alpha-lithium antimonide, neutral Li on the Sb site, Sb-rich environment, 24 atoms per supercell; MACE-MPA-0 (machine-learned potential); defect formation enthalpy ΔH_f 4.27 eV
Ni4GeSi3 (Pm), neutral Si vacancy (next to 6 Ni and 2 Si), 32-atom cell; r2SCAN+rVV10; density of states N(E) averaged over approximately E_F ± 0.4 eV 0.303 states/eV per atom
orthorhombic silver tantalum sulfide (AgTaS3) (Pnma), (001) surface plane, 6.1 Å thick film; HSE06@PBE; calculated band-gap energy 1.59 eV
monoclinic Al2Ga2GeO8 (C2/m), neutral O vacancy (next to 1 Al and 2 Ga), 39-atom supercell, elemental reference states; DFT-r2SCAN; defect formation enthalpy ΔH_f 4.28 eV
GaAlN2 (R3m), (11-20) surface, 7.8 Å film; DFT-r2SCAN; mean distance to the closest neighbouring atom 1.854 angstrom; height difference between the highest and lowest nuclei in the film 6.384 angstrom; shortest nearest-neighbor distance 1.785 angstrom
monoclinic GeMgO6Sc2 (010) (P21/c), 10.6 Å thick film; DFT-HSE06; conduction band minimum below the vacuum level 2.79 eV
fluorite-type cobalt disilicide; DFT-PBEsol; a-axis lattice constant 5.312 angstrom; density ρ 5.102 g/cm³; mean distance to the closest neighbouring atom 2.300 angstrom; shortest nearest-neighbor distance 2.300 angstrom [measured: a = 5.367 Å (CaF2 type (C1), X-ray diffraction), density = 4.94 g/cm³ (cubic, theoretical density)]
scheelite-type lead tungstate (I41/a), N atom occupying an O lattice site, 1 in every 16 substituted; r2SCAN+rVV10; net spin magnetization integrated over the cell 0.961 μ_B; maximum site-projected spin moment 0.304 μ_B
3R-gallium selenide, nanosheet, 1-layer slab; PBEsol+D3(BJ); ionization potential (IP) 5.91 eV [measured: GaSe (phase not stated): ionisation energy = 5.4 eV]
monoclinic hafnium titanate (HfTiO4) (C2/m), (100) surface plane, 5.0 Å thick film; DFT-PBEsol; mean distance to the closest neighbouring atom 1.940 angstrom; height difference between the highest and lowest nuclei in the film 3.442 angstrom; shortest nearest-neighbor distance 1.875 angstrom
monoclinic iridium platinum silicide (IrPtSi2) (P21/m), (010) surface plane, 3.5 Å thick film; DFT-PBEsol; mean distance to the closest neighbouring atom 2.346 angstrom; height difference between the highest and lowest nuclei in the film 2.421 angstrom; shortest nearest-neighbor distance 2.335 angstrom
In4Te2SeS (P3m1), neutral S-on-Se antisite, 32-atom cell; PBE+D3(BJ); average outward movement of the atoms coordinating the defect site -0.044 angstrom; greatest distance moved by any host atom 0.044 angstrom